Calculated properties

SevenNet-l3i5 (machine-learned potential) run on CoNiW2Sb4 [P-3m1] (remark: doubtful: it relaxed to a cell whose proportions differ from the given one's by over 8%) finished: elastic stiffness c44 = 70.65 GPa, ν (Hill average) = 0.417, speed of sound (longitudinal, polycrystalline) = 3.456 km/s, polycrystalline shear wave velocity = 1.303 km/s, Debye characteristic temperature from elastic data = 165.1 K